BaGe6N8 [Imm2] by HSE06@PBE => calculated band gap Eg 4.22 eV